DFT results

Task: estimate the PET-OMAD-S (machine-learned potential) result for monoclinic Al6 As1 P2 Sb3 in Cm (-0.8% [001] uniaxial strain).
Answer: strain energy 0.400 meV per atom and uniaxial stress σ (positive in tension) -0.656 GPa

Q: What does MACE-MPA-0+D3(BJ) (machine-learned potential) give for tetragonal Ba1 O6 Sr1 Ti2 in P4/mmm ((110) biaxial strain, ε_∥ = -1.5%, ε_⊥ = 0)?
A: The strain energy is 7.946 meV per atom and the ⟨σ_∥⟩ (tension positive) is -7.079 GPa.

Q: What does PBEsol give for trigonal Mg2 O3 Zn1 in P-3m1 (biaxially strained by -1% in the (0001) plane)?
A: The strain energy is 1.922 meV per atom and the ⟨σ_∥⟩ (tension positive) is -2.632 GPa.

Q: What does optB88-vdW give for WTeMo2O12 in Cm (-1.5% biaxial strain in the (001) plane)?
A: The strain energy is 6.933 meV per atom and the ⟨σ_∥⟩ (tension positive) is -5.311 GPa.

Q: What does GFN1-xTB (tight binding) give for monoclinic Co4 Ge1 Si3 in P2_1 (under +2.25% shear between [100] and [010])?
A: The strain energy is 1.226 meV per atom and the σ_shear is 1.479 GPa.

Task: estimate the PBE result for a two-dimensional structure of S2 W1 (strained -0.8% along both in-plane axes).
Answer: strain energy 2.269 meV per atom and mean in-plane 2D stress (positive = tensile) -1.462 N/m

Q: What does PET-OMAD-S (machine-learned potential) give for rhombohedral C2 V1 Zr1 in R-3m (-3.6% [11-20] uniaxial strain)?
A: The strain energy is 18.12 meV per atom and the uniaxial stress σ (positive in tension) is -15.44 GPa.

Q: What does PBE give for beta-SiC ((001) biaxial strain, ε_∥ = +2%, ε_⊥ = 0)?
A: The strain energy is 12.90 meV per atom and the ⟨σ_∥⟩ (tension positive) is 9.502 GPa.